* gaseous MoCp2, name: bis(cyclopentadienyl)molybdenum: binary-encounter-Bethe (BEB) theory on G0W0 levels//ωB97X-D3(BJ) (remark: not checked against measurements) total electron ionization cross section at 8 eV 0.935 Å², total electron ionization cross section at 10 eV 2.69 Å², total electron ionization cross section at 12 eV 4.91 Å², total electron ionization cross section at 15 eV 8.83 Å², total electron ionization cross section at 20 eV 15.5 Å², total electron ionization cross section at 30 eV 24.6 Å²